Calculated properties

Within LAK on r2SCAN geometries, an O atom (bonded to 3 Ga; 3.50 Å from the defect) at an O vacancy (charge 0; the missing O was bonded to 2 Ga and 2 Zn; nearest metals Zn at 2.1 Å, Ga at 2.2 Å, Ga at 2.2 Å, Zn at 2.3 Å and Ga at 3.5 Å) in a-GaZnO (Ga:Zn = 2:1) (remark: such values missed their lab check; a learned potential made the glass) is found to have a NQCC C_Q for ¹⁷O of 6.08 MHz.

Sn incorporated on the Ni sublattice in orthorhombic Ni₂Si in Pnma, orthorhombic (the lowest of the inequivalent sites, rich limits set by the pure elements or spontaneous vacancies, ignoring other compounds) was studied in optB86b-vdW on r2SCAN geometries (remark: not checked against measurements), where its dissolution energy of Sn from bulk Sn (Ni-rich) equals 3.46 eV and its dissolution energy of Sn from bulk Sn (Si-rich) equals 2.66 eV.

Within hybrid DFT (HSE06), Os on Hf's site in monoclinic HfO2 in P21/c (charge -1, spin 1/2, about C1 symmetry, nucleus: O with 3 Hf at 2.07 to 2.12 Å, 2.69 Å from the atom with the most spin) is found to have a principal component of A(¹⁷O) with the smallest absolute value of -26.4 MHz, a principal component of A(¹⁷O) with the second-largest magnitude of -26.4 MHz, a largest-magnitude principal value of the ¹⁷O hyperfine tensor of -47.8 MHz and a core-polarization contribution to the ¹⁷O isotropic hyperfine coupling constant of 5.32 MHz.

Within ωB97X-D3(BJ), the gas-phase formation of SiI₄ and CH₃OH from SiI₃OCH₃ and HI by protonolysis is found to have a ΔS of reaction at 1 bar and 298 K of -3.6 J/(mol K) and a change in zero-point energy on reaction of 10.2 kJ mol⁻¹.